Computed values

Within ωB97X-D3(BJ), the product complex of the gas-phase reaction Hf(CH3O)(MeCp)2(CH3) + HOSiH2OSiH2OH → Hf(OSiH2OSiH2OH)(MeCp)2(CH3) + CH3OH (singlet; path: proton relay through the neighboring OH; second reactant: a molecular model of a pair of neighbouring silanols; surface modeled: silica) is found to have a r(Hf–O) for the bond made in the reaction of 2.02 Å, a Hf–O Mayer BO (bond made in the reaction) of 0.72, a H–O distance for the shorter bond formed in the reaction of 0.97 Å, a bond order from Mayer analysis of the shorter H–O bond formed on going from reactants to products of 0.94, a H–O bond length (longer bond formed by the reaction) of 0.98 Å and a Mayer bond order (MBO) of the longer H–O bond made in the reaction of 0.87.

the first transition state (TS1) in the aqueous reaction of F⁻ with Hf(OH)3-OHf(OH)3 (HfO2 model cluster, Hf-O scission) (4 further explicit waters, etchant at 1 mol/L, a path on which the metal first binds the new group; at this point: Hf-F forms) was studied in B3LYP-D4/C-PCM, where its internuclear distance of the scissile Hf–O bond to the leaving group equals 2.155 Å, its magnitude of the imaginary vibrational frequency equals 105 cm-1, its r(Hf–F, forming) equals 2.806 Å and its bond angle between the attacking and departing groups equals 75 °.